Computed values

Co3P2O8 (Cmce) by PET-OMat-S (machine-learned potential) => Voigt–Reuss–Hill shear modulus 59.13 GPa, VRH Young's modulus 154.6 GPa, ν_VRH 0.308, aggregate compressional wave velocity VP 6.833 km/s, transverse sound velocity vt of the polycrystalline aggregate 3.602 km/s, Debye temperature from elastic constants 551.4 K
Ni2CoCuIn8 (P422) by PET-OMat-S (machine-learned potential) => Voigt–Reuss–Hill shear modulus 19.86 GPa, VRH Young's modulus 53.80 GPa, C11 104.3 GPa, C12 65.40 GPa, C13 47.41 GPa, C33 61.27 GPa
Nb2Ni (Fmmm) by PET-OMat-S (machine-learned potential) => Voigt–Reuss–Hill shear modulus 52.16 GPa, VRH Young's modulus 142.4 GPa, ν_VRH 0.365, aggregate compressional wave velocity VP 5.348 km/s, transverse sound velocity vt of the polycrystalline aggregate 2.462 km/s, Debye temperature from elastic constants 329.6 K
InGa4P5 (Cm) by MACE-MPA-0 (machine-learned potential) => Voigt–Reuss–Hill shear modulus 39.69 GPa, VRH Young's modulus 101.6 GPa, ν_VRH 0.280, empirically estimated Vickers hardness 5.993 GPa, aggregate compressional wave velocity VP 5.603 km/s, transverse sound velocity vt of the polycrystalline aggregate 3.095 km/s
carbon dioxide (CO2) (I-42d) by GAM => Voigt–Reuss–Hill shear modulus 135.0 GPa, VRH Young's modulus 313.7 GPa, C11 324.5 GPa, C12 -20.29 GPa, C13 125.7 GPa; vs experiment: CO2 (solid, Pa-3): Young's modulus 13.12 GPa (80 K)
Ag5Al4 (P-1) by SevenNet-0 (machine-learned potential) => Voigt–Reuss–Hill shear modulus 13.69 GPa, VRH Young's modulus 39.10 GPa, ν_VRH 0.428, aggregate compressional wave velocity VP 3.938 km/s, transverse sound velocity vt of the polycrystalline aggregate 1.396 km/s, Debye temperature from elastic constants 183.7 K
Mg4IrPtIn2 (P-6m2) by MACE-MPA-0 (machine-learned potential) => Voigt–Reuss–Hill shear modulus 26.71 GPa, VRH Young's modulus 72.11 GPa, C11 128.7 GPa, C12 96.14 GPa, C13 31.78 GPa, C33 148.2 GPa
In7N2P5 (I-4m2) by PET-OMat-S (machine-learned potential) => Voigt–Reuss–Hill shear modulus 35.54 GPa, VRH Young's modulus 91.22 GPa, C11 131.1 GPa, C12 29.90 GPa, C13 53.51 GPa, C33 96.20 GPa
BiGaCl6 (R-3) by DFT-PBEsol => Voigt–Reuss–Hill shear modulus 17.46 GPa, VRH Young's modulus 43.18 GPa, C11 46.31 GPa, C12 9.11 GPa, C13 21.17 GPa
As2S2Se (R-3m) by rev-vdW-DF2 => Voigt–Reuss–Hill shear modulus 27.97 GPa, VRH Young's modulus 68.51 GPa, C11 116.2 GPa, C12 33.20 GPa, C13 21.02 GPa
Sr5Bi2OTe (P4/mmm), constrained to the Sr5Bi2OSe lattice by DFT-PBEsol => Voigt–Reuss–Hill shear modulus 25.33 GPa, VRH Young's modulus 64.16 GPa, C11 89.45 GPa, C12 25.25 GPa, C13 22.43 GPa
Sc2NiCu2 (I4/mmm) by MACE-MPA-0 (machine-learned potential) => Voigt–Reuss–Hill shear modulus 41.12 GPa, VRH Young's modulus 108.5 GPa, C11 149.6 GPa, C12 87.70 GPa, C13 75.44 GPa, C33 129.3 GPa
AgCuSnTe3 (P21/m) by SevenNet-l3i5 (machine-learned potential) => Voigt–Reuss–Hill shear modulus 11.30 GPa, VRH Young's modulus 30.61 GPa, ν_VRH 0.354, aggregate compressional wave velocity VP 2.700 km/s, transverse sound velocity vt of the polycrystalline aggregate 1.283 km/s, Debye temperature from elastic constants 143.0 K
Sn2Cd2Se3Te (C2/m) by DFT-r2SCAN => Voigt–Reuss–Hill shear modulus 24.53 GPa, VRH Young's modulus 64.05 GPa, ν_VRH 0.306, aggregate compressional wave velocity VP 3.670 km/s, transverse sound velocity vt of the polycrystalline aggregate 1.942 km/s, Debye temperature from elastic constants 217.1 K
KLuTe2 (R-3m), constrained to the KGdTe2 lattice by DFT-PBEsol => Voigt–Reuss–Hill shear modulus 17.27 GPa, VRH Young's modulus 42.06 GPa, C11 52.66 GPa, C12 11.65 GPa, C13 13.62 GPa
Cr3SiP (Cmcm) by SevenNet-0 (machine-learned potential) => Voigt–Reuss–Hill shear modulus 45.41 GPa, VRH Young's modulus 126.7 GPa, ν_VRH 0.395, aggregate compressional wave velocity VP 6.899 km/s, transverse sound velocity vt of the polycrystalline aggregate 2.878 km/s, Debye temperature from elastic constants 411.9 K
chalcopyrite copper aluminum diselenide (I-42d) by DFT-PBEsol => Voigt–Reuss–Hill shear modulus 29.58 GPa, VRH Young's modulus 78.26 GPa, C11 98.33 GPa, C12 60.06 GPa, C13 61.86 GPa
TaCoRu (P63/mmc) by MACE-MPA-0 (machine-learned potential) => Voigt–Reuss–Hill shear modulus 123.1 GPa, VRH Young's modulus 324.7 GPa, ν_VRH 0.319, aggregate compressional wave velocity VP 5.875 km/s, transverse sound velocity vt of the polycrystalline aggregate 3.029 km/s, Debye temperature from elastic constants 418.3 K
ScHf3C2Se2 (P3m1) by MACE-MPA-0 (machine-learned potential) => Voigt–Reuss–Hill shear modulus 98.90 GPa, VRH Young's modulus 245.3 GPa, C11 301.1 GPa, C12 93.23 GPa, C13 94.13 GPa, C33 255.4 GPa
HfH2S2 (C2/m), on the lattice of HfH2Se2 by rev-vdW-DF2 => Voigt–Reuss–Hill shear modulus 11.16 GPa, VRH Young's modulus 25.26 GPa, ν_VRH 0.131
BaMgAg2As2O8 (P-3) by SevenNet-0 (machine-learned potential) => Voigt–Reuss–Hill shear modulus 26.86 GPa, VRH Young's modulus 71.63 GPa, C11 129.1 GPa, C12 75.91 GPa, C13 43.15 GPa, C33 88.23 GPa
Sr2NiCuP2 (P-6m2) by PET-OMat-S (machine-learned potential) => Voigt–Reuss–Hill shear modulus 44.46 GPa, VRH Young's modulus 109.7 GPa, C11 148.3 GPa, C12 43.76 GPa, C13 34.78 GPa, C33 104.9 GPa
RuCu4Ni (Amm2) by SevenNet-l3i5 (machine-learned potential) => Voigt–Reuss–Hill shear modulus 45.54 GPa, VRH Young's modulus 126.0 GPa, ν_VRH 0.383, aggregate compressional wave velocity VP 5.067 km/s, transverse sound velocity vt of the polycrystalline aggregate 2.204 km/s, Debye temperature from elastic constants 321.8 K
Y3SnN (Pm-3m) by DFT-PBEsol => Voigt–Reuss–Hill shear modulus 65.53 GPa, VRH Young's modulus 160.6 GPa, C11 193.8 GPa, C12 49.06 GPa, C44 61.32 GPa, ν_VRH 0.225